wurtzite AlN, Nᵢ-Ge_Al associate, charge +1, spin 1/2, about Cs symmetry, nucleus: N with 4 Al at 1.85 to 1.91 Å, 3.64 Å from the atom with the most spin, mean of 2 alike
functional: PBEsol on HSE06 geometries
¹⁴N isotropic hyperfine coupling constant: 3.50 MHz
¹⁴N anisotropic hyperfine constant b (A∥ = a + 2b): 1.95 MHz
e²Qq/h (¹⁴N): -0.52 MHz
atomic spin population (Voronoi partitioning): 0.036 electrons

sinoite (Si₂N₂O), F_O-B_Si associate, charge -1, spin 1/2, about C1 symmetry, nucleus: N with 3 Si at 1.70 to 1.80 Å, 1.8 Å from the atom with the most spin
functional: PBEsol on HSE06 geometries
remark: this charge is never the stable one
¹⁴N isotropic hyperfine coupling constant: 7.09 MHz
¹⁴N anisotropic hyperfine constant b (A∥ = a + 2b): 0.72 MHz
e²Qq/h (¹⁴N): -2.20 MHz
atomic spin population (Voronoi partitioning): 0.017 electrons

beta-Si₃N₄, Ti_Si-Si_N associate, charge 0, spin 1/2, on the N site with 3 Si at a mean 1.73 Å, about Cs symmetry, nucleus: N with 3 Si at 1.75 to 1.85 Å and 1 Ti at 2.35 Å, 2.35 Å from the atom with the most spin
functional: r²SCAN on HSE06 geometries
remark: in a test radical the isotropic part was over 25% off the all-electron value
¹⁴N isotropic hyperfine coupling constant: -1.62 MHz
¹⁴N anisotropic hyperfine constant b (A∥ = a + 2b): -0.36 MHz

cubic Y₂O₃ (No. 206), N_O-N_O associate, charge +3, spin 1/2, about C1 symmetry, nucleus: N with 1 N at 1.18 Å and 3 Y at 2.42 to 2.78 Å, part of the defect, 1.18 Å from the atom with the most spin
functional: DD-PBE0 on HSE06 geometries
¹⁴N isotropic hyperfine coupling constant: 8.15 MHz
¹⁴N anisotropic hyperfine constant b (A∥ = a + 2b): 23.8 MHz
e²Qq/h (¹⁴N): 5.16 MHz
atomic spin population (Voronoi partitioning): 0.430 electrons

c-BN, point defect Mn_B, charge -1, spin 5/2, about Td symmetry, nucleus: N with 3 B at 1.50 Å and 1 Mn at 1.86 Å, 1.86 Å from the atom with the most spin, mean of 4 alike
functional: DD-PBE0 on HSE06 geometries
¹⁴N isotropic hyperfine coupling constant: -0.62 MHz
¹⁴N anisotropic hyperfine constant b (A∥ = a + 2b): 0.77 MHz
e²Qq/h (¹⁴N): -2.72 MHz
atomic spin population (Voronoi partitioning): 0.091 electrons

hexagonal La₂O₃ (No. 164), Hᵢ-N_O associate, charge +1, spin 1/2, on the O site with 6 La at a mean 2.73 Å, about C1 symmetry, nucleus: N with 1 H at 1.03 Å and 6 La at 2.78 to 2.92 Å, part of the defect and with the most spin
functional: PBEsol on HSE06 geometries
remark: this charge is never the stable one; another electronic state than HSE06's
¹⁴N isotropic hyperfine coupling constant: 13.2 MHz
¹⁴N anisotropic hyperfine constant b (A∥ = a + 2b): -14.1 MHz
e²Qq/h (¹⁴N): 3.97 MHz
atomic spin population (Voronoi partitioning): 0.618 electrons

anatase TiO₂ (No. 141), N_O-N_O associate, charge +1, spin 1/2, about Cs symmetry, nucleus: N with 1 N at 1.31 Å and 2 Ti at 1.90 to 1.93 Å, part of the defect, 1.31 Å from the atom with the most spin
functional: PBEsol on HSE06 geometries
remark: this charge is never the stable one
¹⁴N isotropic hyperfine coupling constant: 4.01 MHz
¹⁴N anisotropic hyperfine constant b (A∥ = a + 2b): 12.5 MHz
e²Qq/h (¹⁴N): -3.15 MHz
atomic spin population (Voronoi partitioning): 0.246 electrons

monoclinic HfO₂ (No. 14), Nᵢ-Sn_Hf associate, charge +2, spin 1/2, about C1 symmetry, nucleus: N with 2 O at 1.34 to 1.37 Å and 4 Hf at 2.38 to 2.94 Å, part of the defect and with the most spin
functional: DD-PBE0 on HSE06 geometries
¹⁴N isotropic hyperfine coupling constant: 42.0 MHz
¹⁴N anisotropic hyperfine constant b (A∥ = a + 2b): 42.0 MHz
e²Qq/h (¹⁴N): 5.16 MHz
atomic spin population (Voronoi partitioning): 0.662 electrons

wurtzite GaN, Sn_Ga-Cd_Ga associate, charge +1, spin 1/2, about Cs symmetry, nucleus: N with 3 Ga at 1.95 Å and 1 Cd at 2.25 Å, with the most spin
functional: DD-PBE0 on HSE06 geometries
¹⁴N isotropic hyperfine coupling constant: 17.1 MHz
¹⁴N anisotropic hyperfine constant b (A∥ = a + 2b): 24.5 MHz
e²Qq/h (¹⁴N): 3.32 MHz
atomic spin population (Voronoi partitioning): 0.504 electrons

diamond-cubic Ge (Fd-3m), N on Ge's site next to interstitial O, at the measured lattice, charge 0, spin 1/2, about C1 symmetry, nucleus: N with 3 Ge at 1.92 to 1.97 Å, part of the defect, 3.03 Å from the atom with the most spin
functional: r²SCAN on HSE06 geometries
remark: in a test radical the isotropic part was over 25% off the all-electron value
¹⁴N isotropic hyperfine coupling constant: 42.6 MHz
¹⁴N anisotropic hyperfine constant b (A∥ = a + 2b): 4.06 MHz

3C-SiC, Vac_Si-N_C associate, 3C polytype, charge -1, spin 1, about C3v symmetry, nucleus: N with 3 Si at 1.77 Å, part of the defect, 3.43 Å from the atom with the most spin
functional: r²SCAN on HSE06 geometries
remark: in a test radical the isotropic part was over 25% off the all-electron value
¹⁴N isotropic hyperfine coupling constant: -1.40 MHz
¹⁴N anisotropic hyperfine constant b (A∥ = a + 2b): -0.02 MHz